| Formula | System | Functional | Remark | Result |
|---|---|---|---|---|
| cobalt on the aluminum sublattice at the (113)[1-10] symmetric tilt CSL boundary (Σ = 11) in the L1_2 phase of Al3Sc | substituting on the most open Al site, one solute atom per 1.11 nm² | r²SCAN | not checked against measurements | E_seg vs. substitutional solute in bulk Al3Sc (E_seg < 0: segregation favored) 0.14 eV |
| Mn in place of Sc at the Al3Sc(111) / TaN(0001) (WC-type, Ta-terminated) coincidence interface | one solute atom per 0.87 nm², matched at 1:4 surface cells, rotated by 0°, TaN strained by -1.6% and -1.6% | r²SCAN | not checked against measurements; an idealized interface, with no sites tried inside the TaN | E_seg,min (from a substitutional site in bulk Al3Sc, negative if bound) -0.62 eV |